crystal; symmetry; functional; result
TaWMoCr; F-43m; r2SCAN; formation energy from the elements 0.01 eV atom⁻¹
hexagonal ordered Ba₀.₅Ca₀.₅Sn₃; P6̄m2; r2SCAN; "plasma energy ħω_p 5.14 eV; root mean square (RMS) electron velocity on the Fermi surface 8.88 ×10⁵ m/s; ρ_0λ product 18.3 ×10⁻¹⁶ Ω m²; lowest Drude plasma frequency 3.00 eV; largest principal plasma frequency 7.83 eV; ρ_0λ along the best axis 8.64 ×10⁻¹⁶ Ω m²"
tetragonal CePS₄; I4₁/acd; r2SCAN; "energy above hull (E_hull) 0.0 meV/atom; cohesive energy (E_coh) 4.47 eV atom⁻¹; D_calc 3.35 g/cm^3"
cubic HfNiRhZn; F4̄3m; r2SCAN; "plasma energy ħω_p 5.29 eV; root mean square (RMS) electron velocity on the Fermi surface 5.01 ×10⁵ m/s; ρ_0λ product 9.31 ×10⁻¹⁶ Ω m²"
monoclinic BaCoO₈Te₂; C2/m; r²SCAN+U; "band gap pressure coefficient -56.9 meV/GPa; calculated V(dE_g/dV) 1.80 eV; calculated rate of change of the minimum vertical gap with the natural logarithm of volume 1.71 eV; logarithmic derivative of the magnetic moment with respect to volume 0.02; hydrostatic bulk modulus 31.6 GPa"
monoclinic Ba₂O₁₀W₃; C2/m; r²SCAN+U; "effective mass of holes in the b direction 0.79 m_e; hole effective mass at 6 degrees from the crystallographic a direction 23 m_e"
monoclinic AgSbSe₂; Cm; r²SCAN+rVV10; "ε_2^inter(0.5 eV) 25; ε_2^inter(0.75 eV) 30; ε_2^inter(1 eV) 37; ε_2^inter(1.25 eV) 34; ε_2^inter(1.5 eV) 30; ε_2^inter(2 eV) 18"
tetragonal CaI₄RbTl; I4mm; r²SCAN+rVV10; "mean Bader charge on rubidium atoms 0.86 e; mean Bader charge on thallium atoms 0.70 e; mean Bader charge on calcium atoms 1.49 e; mean Bader charge on iodine atoms -0.76 e"